Computed values

r²SCAN+rVV10//rev-vdW-DF2 gives the reaction MoO2(NH3)Br* → MoO2(NH2)Br* + H* on Mo/N-terminated β-Mo2N(001) (remark: this method puts whole depositions too far uphill) a reaction energy for separately adsorbed reactants and products of -1.17 eV. r²SCAN-D4//ωB97X-D3(BJ) gives the electron-attachment-induced fragmentation of vapor-phase SiBrI3 into SiBrI2⁻ and neutral I (remark: not checked against measurements) a thermochemical onset at 0 K of -0.30 eV. r²SCAN ΔSCF predicts that an In atom (with a share of the trapped electrons; neighbours O at 2.18, 2.22, 2.24 and 2.34 Å; nearest metal Zn at 2.73 Å; 2.71 Å from the defect) at interstitial H (charge -1; as a hydroxyl; nearest metals Zn at 2.3 Å, Zn at 2.4 Å, In at 2.7 Å, In at 2.7 Å and In at 3.1 Å) in amorphous In-Ga-Zn oxide (In:Ga:Zn = 5:1:6) (remark: not checked against measurements; a learned potential made the glass; metals trap two of the electrons, and in HSE06 such forms are almost never as stable as charge +1; includes a lasting rearrangement of the glass; without the cell's charged background, about 0.2 eV higher per unit of positive charge) has a ΔE_B(In 3d) with respect to the pristine-film In average of -0.14 eV. B2GP-PLYP-D3(BJ)//ωB97X-D3(BJ) gives the Fe(C4H6)(CO)⁻ + CO channel of dissociative attachment to Fe(C4H6)(CO)2 in the gas phase (ligand: butadiene) (remark: not checked against measurements; a ground state's spin is unsure; spin-contaminated) a thermochemical onset at 0 K of 0.99 eV. DFT-PBEsol gives the band of the C-C stretch of CH bonded to two C and Hf (mixed with the C-C stretch of CH bonded to two C; bend of CH bonded to two C and Hf; the 3rd highest in wavenumber of 4 such; one mode per cell) at the reacting site after the step O-H* + Hf(MeCp)2Me(OMe) → O-Hf(MeCp)2(OMe)* + CH4 on hydroxyl-terminated α-Al2O3(0001) (15.3 μ-OH/nm²) (cell area 1.4 nm²) (remark: such values missed their lab check in r2SCAN+rVV10; the product may have lower forms) a harm. freq. of 1337 cm^-1. r²SCAN+rVV10 predicts that the reaction WF5* → WF4* + F* (further dissociation; following WF6 → WF5* + F*; the grafted W is bonded to three Ir of the surface) on Ir(111) surface, no adsorbates or surface termination groups (1.02 nm² surface cell) (remark: not checked against measurements) has a reaction energy (ΔE_rxn) of 0.13 eV. HSE06 on r²SCAN geometries gives an O atom (bonded to 1 In and 2 Zn; 3.48 Å from the defect) at an O vacancy (charge 0; the missing O was bonded to 2 In and 2 Zn; nearest metals In at 1.7 Å, Zn at 1.8 Å, In at 2.4 Å, Ga at 3.0 Å and Zn at 3.5 Å) in amorphous InGaZnO4 (remark: such values missed their lab check; a learned potential made the glass; includes a lasting rearrangement of the glass) a ¹⁷O C_Q of 4.69 MHz. r²SCAN+rVV10 predicts that a freestanding (001)-oriented ZrO2 thin film 6 cation layers thick, cut from the ferroelectric orthorhombic Pca2_1 phase (polar axis along c, under -1.5% biaxial strain, 1 OH⁻ adsorbed on the positive surface and 1 H⁺ on the negative surface per 26 Å² cell) (remark: not checked against measurements) has a d_1,2 (cation layers numbered from the P+ surface) of 2.480 Å, a d_2,3 (cation layers numbered from the P+ surface) of 2.559 Å, a d_3,4 (cation layers numbered from the P+ surface) of 2.558 Å, a d_4,5 (cation layers numbered from the P+ surface) of 2.577 Å and a d_5,6 (cation layers numbered from the P+ surface) of 2.546 Å. r²SCAN+rVV10 gives BuNH2 adsorbed on bare Ru(0001) (molecular adsorption, coverage 0.99 nm⁻²) (remark: this method missed its lab check) an adsorption energy, negative when adsorption is favourable of -1.85 eV. r²SCAN+rVV10 gives the band of the Si-H stretch of SiH bonded to three Si (2 modes per cell) at the reacting site after the step Cl* + H* → HCl(g) (at two bonded surface atoms (Ge-Cl and Ge-H)) on otherwise hydrogen-terminated Si(110) surface (cell area 1.3 nm²) (remark: the product may have lower forms) an intensity-weighted mean harmonic frequency of 2141 cm^-1, a fundamental frequency in the Morse oscillator model of 2061 cm^-1 and a harmonic frequency with H replaced by D of 1540 cm^-1. r²SCAN-D4//ωB97X-D3(BJ) gives the gas-phase dissociative electron attachment e⁻ + Zn(CH2Ph)Cl → Zn(CH2Ph) + Cl⁻ (remark: not checked against measurements) a thermochemical onset at 0 K of 0.92 eV. transition-state theory on r²SCAN+rVV10 predicts that one NH3 molecule in amorphous hydrogenated silicon nitride (SiN:H) with 20 atomic percent hydrogen (simulation cell Si44N62H26) (diffusion bottleneck in a single cell, Si9N9 ring, centred 1.7 Å from the closest atom of the pristine glass, closest contact N···H at 1.66 Å) (remark: not checked against measurements; the glass is a bond-switching model; for the intact gas, which may also react with the glass; uncertain by an order of magnitude or more; a real film may be far more permeable) has a log10 of that cell's dilute-gas permeability in mol/(m s Pa) at 200 °C of -27.1 and a log10 of that cell's dilute-gas permeability in mol/(m s Pa) at 400 °C of -23.7. ωB97M-V/SMD//B3LYP-D4 predicts that the aqueous Ge–Sn oxidation reaction between H2O2 and the GeH2(OH)–SnH3 molecular cluster model of GeSn (oxidation by a one-step mechanism, 1 mol dm⁻³ etchant, 3 explicit water molecules added) (remark: this method missed its lab check; probably too high, as this functional overestimates saddles with a long O-O bond) has an electronic energy of the transition state relative to the separated reactants (Ge-O forms, Sn-O forms, Ge-Sn breaks, O-O breaks and 2 H transfers) of 99.5 kJ/mol. ωB97M-V//ωB97X-D3(BJ) predicts that the gas-phase ion-pair formation e⁻ + HfCl3(SMe) → HfCl2(SMe)⁺ (rearranged) + Cl⁻ + e⁻ (remark: not checked against measurements) has a thermochemical onset at 0 K of 8.90 eV. ωB97X-D3(BJ) predicts that gaseous TaEt (name: ethyltantalum) has a Hirshfeld charge on Ta of 0.14 e, an ethyl group Hirshfeld charge q(Et) of -0.15 e, a Hirshfeld spin population on the Ta atom of 1.94 and a spin population (Hirshfeld) of the ethyl fragment of 0.06. B2GP-PLYP-D3(BJ)//ωB97X-D3(BJ) gives gaseous BMe2(NH3) (name: amminedimethylboron) (remark: not checked against measurements; the ion is at best metastable; a dipole-bound anion wouldn't show in this basis) an adiabatic electron affinity (anion is a weakly bound complex of fragments) of -0.52 eV. r²SCAN-D4//ωB97X-D3(BJ) gives the gas-phase dissociation Hf(SiH3)(OMe)3 → Hf(OMe)3 + SiH3 (remark: not checked against measurements) a dissociation energy at 0 K of 2.72 eV. optB86b-vdW on r²SCAN geometries predicts that vacancy-mediated migration of magnesium in RuAl (ruthenium aluminide) in Pm-3m (replacing aluminum, with an aluminum-site vacancy as its partner) (remark: not checked against measurements; a structure wasn't relaxed in its final electronic state; the vacancy wasn't relaxed in its final electronic state) has a binding energy of the solute–vacancy pair (positive values mean binding) of 0.24 eV. DFT-PBEsol gives iron at an interstitial site (Fe_i) in C (carbon) in Fd-3m (net charge: -1, unpaired electrons: 1) (remark: rough, as its spin state depends on the k-points) a d(Fe–C) to the closest C atom of 1.70 Å, an interatomic distance r between Fe and its 2nd–4th closest C atoms of 1.81 Å, a Fe–C distance (5th nearest C atom) of 1.81 Å, a Fe–C distance (6th to 7th nearest C atoms) of 1.82 Å and a Fe–C distance (8th to 9th nearest C atoms) of 2.02 Å. r²SCAN+rVV10 predicts that the reaction SiMe3(NMe2) → C5H14NSi* + H* (by C-H scission; SiMe3(NMe2) = (dimethylamino)trimethylsilane) on bare (110) face of copper (1.08 nm² supercell) has a q_B(reacting C, TS) from Bader charge analysis of -0.98 e and a q_B(reacting H, TS) from Bader charge analysis of -0.08 e. scalar-relativistic LDA gives an isolated pair of neutral Kr and Tl atoms (lowest electronic state found, relative to the separate atoms) (remark: not checked against measurements; lacks spin-orbit coupling, which matters here) a potential energy of interaction with the atoms 1.8 Å apart of 11.69 eV, a potential energy of interaction with the atoms 2 Å apart of 5.657 eV, a potential energy of interaction with the atoms 2.2 Å apart of 2.657 eV, a potential energy of interaction with the atoms 2.4 Å apart of 1.155 eV, a potential energy of interaction with the atoms 2.6 Å apart of 0.416 eV and a potential energy of interaction with the atoms 2.8 Å apart of 0.071 eV. DFT-HSE06 predicts that V_OH defect (one H inside an O vacancy) in a-In-Ga-Zn-O with In:Ga:Zn = 1:1:4 (remark: a learned potential made the glass; not checked against measurements; in r2SCAN it would probably ionise first at some sites) has a standard deviation across sites of the minimum activation energy for a single hop of H from a metal to a hydroxyl, in the +1 charge state of 0.19 eV and a standard deviation of the easiest single hop's barrier height over sites, for H hopping from metal to metal in charge state +1 of 0.66 eV. optB88-vdW//rev-vdW-DF2 gives Mo(CH2CHCH2)(CO)2(ads) → Mo(CH2CHCH2)(CO)(ads) + CO(ads) on Mo(110) (remark: this method puts whole depositions too far uphill) a reaction energy for separately adsorbed reactants and products of 0.02 eV. ωB97X-D3(BJ) predicts that gaseous IrH2Cl2⁺ (triplet, cation of: dichlorodihydridoiridium) has a ZPVE of 0.507 eV, a lowest harmonic vibrational frequency of 105 cm^-1 and a highest harmonic vibrational frequency of 2477 cm^-1. HISS predicts that a C dangling bond (backed by three Si, a C adatom on the hollow site) near the interface of SiO2 on the polar faces of 4H-SiC (model 4) (0.4 Å into the amorphous SiO2 from interface 1, the Si face (0001) of 4H-SiC against SiO2) (remark: one site in one model; the same calculation in HSE06 missed its lab check) has an effective correlation energy U_eff at charge state 0 of 2.24 eV. DFT-r2SCAN predicts that an O atom (bonded to 3 In; 3.09 Å from the defect) at an O vacancy holding two H (charge 0; as two H on metals; the missing O was bonded to 4 In; nearest metals In at 2.0 Å, In at 2.1 Å, In at 2.9 Å, In at 3.2 Å and In at 3.6 Å) in amorphous In2O3 (remark: not checked against measurements; a learned potential made the glass; the structure isn't a minimum in HSE06; with the core hole its sign may differ) has an initial-state O 1s core-level shift (CLS) from the mean O binding energy in the defect-free film of 0.01 eV and an initial-state O 1s core-level binding energy shift relative to the same atom in the defect-free structure of -0.12 eV. RPBE//rev-vdW-DF2 predicts that the reaction CH3N(CH3)CH2C* → CH3N(CH3)CHC* + H* on Al/Ni-terminated NiAl(110) (remark: not checked against measurements) has a reaction energy for separately adsorbed reactants and products of 0.20 eV. HISS predicts that an O vacancy with added 2 F near the interface of amorphous SiO2 on amorphous InGaZnO4 (0.8 Å into the amorphous InGaZnO4 from interface 1) (remark: one site in one model; a lower structure may be missing; not checked against measurements) has a −ΔE for the capture of 2 free F atoms, E_F at midgap of a-InGaZnO4 of 6.49 eV and an energy released on binding 2 free F atoms, for E_F = E_CBM of amorphous InGaZnO4 of 10.04 eV. PBE0-D3(BJ)//ωB97X-D3(BJ) predicts that the reactant complex of the gas-phase protolysis Pt(CH3)2(cod) + HCl → Pt(CH3)(cod)Cl + CH4 (singlet; cod: 1,5-cyclooctadiene) (remark: not checked against measurements) has a relative enthalpy at 298 K (vs. separated reactants) of -31.9 kJ mol⁻¹. TASK predicts that a Si dangling bond (backed by two Si and one Ge) near the interface of nitrided SiO2 on Si0.75Ge0.25(110) strained to Si (1.0 Å into the Si0.75Ge0.25 from interface 2) (remark: one site in one model; the same calculation in HSE06 failed its lab check on Si and SiC) has a thermodynamic charge-state transition energy (0/-1) from the valence band top of Si0.75Ge0.25 of 0.42 eV. B3LYP-D4/C-PCM predicts that the second transition state in the aqueous cleavage of the Si-F bond of Si(OSiH3)2(OH)-F (a cluster model of fluorinated SiO2) by water (helped by HF) (3 further explicit waters, etchant at 1 mol/L, associative path; at this point: H transfer) has a distance between the central Si and the leaving F of 1.731 Å and a magnitude of the unstable-mode frequency of 530 cm^-1. PBE0-D3(BJ)//ωB97X-D3(BJ) gives gaseous RhH(PF3) (name: hydrido(trifluorophosphine)rhodium) (remark: not checked against measurements) a vertical ionization energy of 8.20 eV, an adiabatic ionisation potential (AIP) of 7.90 eV, an electron affinity (vertical) of 0.69 eV, an adiabatic electron affinity (EA_a) of 1.42 eV and an E(neutral) − E(anion) at the anion's equilibrium geometry of 2.53 eV.